DFT results

Ba$_3$SrNb$_2$O$_9$ (space group No. 194), under biaxial strain of -0.75% in the (0001) plane by r²SCAN => out-of-plane strain ε$_⊥$ for the (0001) orientation 0.672 %
ordered Ga$_{0.75}$Al$_{0.25}$P$_{0.25}$As$_{0.75}$ (space group No. 160), under biaxial strain of +2% in the (0001) plane by GGA-PBEsol => out-of-plane strain ε$_⊥$ for the (0001) orientation -0.921 %
AlGa3O6 (space group R3), +1% biaxial strain in the (0001) plane by GGA-PBE => out-of-plane strain ε$_⊥$ for the (0001) orientation -0.633 %
Sn$_3$PtSe$_8$ (space group No. 164), under biaxial strain of -1% in the (0001) plane by rev-vdW-DF2 => out-of-plane strain ε$_⊥$ for the (0001) orientation 1.367 %
ordered W$_{0.5}$Mo$_{0.5}$SSe (space group No. 156), under biaxial strain of -2% in the (0001) plane by PBE+D3(BJ) => out-of-plane strain ε$_⊥$ for the (0001) orientation 0.734 %
InGaAlAs$_3$ (space group No. 156), under biaxial strain of -4.5% in the (0001) plane by GGA-PBE => out-of-plane strain ε$_⊥$ for the (0001) orientation 2.218 %
Co5Ag2Cu (space group P3m1), -2.25% biaxial strain in the (0001) plane by GGA-PBEsol => out-of-plane strain ε$_⊥$ for the (0001) orientation 1.581 %
InBNP (space group No. 156), under biaxial strain of -2.4% in the (0001) plane by GGA-PBEsol => out-of-plane strain ε$_⊥$ for the (0001) orientation 0.733 %